Simulation summary

We ran TASK on a (1 1 0)-oriented MoNb2Zn surface [P4/mmm] (6.9 Å slab) and found that its vacuum work function is 4.28 eV.
When the (001) surface of CaNiSi2 [Cmcm] (3.9 Å film) is calculated with DFT (PBEsol), the vacuum work function is 3.71 eV.